Calculated properties

Calculations on Zn2Pt3Sc2 [No. 12] with r²SCAN yield a ΔEf of -0.98 eV/atom.
With r²SCAN+rVV10, we obtain for RbSeH [P21/m] a ΔEf of -0.83 eV/atom.
With r²SCAN, we obtain for HfNi2As [P63/mmc] a ΔEf of -0.63 eV/atom.
With r²SCAN, we obtain for IrMnTiSi [No. 216] a ΔEf of -0.74 eV/atom.